Calculated properties

According to r2SCAN+rVV10, polar orthorhombic (Pca21) ZrO2 with Sc on 3.12% of the cation sites and V on 3.12% of the cation sites (stress-free, one quasi-random Zr30ScVO64 cell, uniform polarization reversal with the polar and spacer layers swapping roles) has a mean anion shift relative to the cation sublattice of 0.529 angstrom and an anion effective charge Z_eff averaged over its displacement of -1.96 e. At the r2SCAN+rVV10 level, substoichiometric polar Pca2_1 ZrO₂ with uncompensated oxygen vacancies occupying 1.56% of the O sublattice ((111) film at 0% biaxial strain, Zr32O63 cell, uniform polarization reversal with the polar and spacer layers swapping roles) shows a mean anion shift relative to the cation sublattice of 0.582 angstrom and an anion effective charge Z_eff averaged over its displacement of -2.00 e.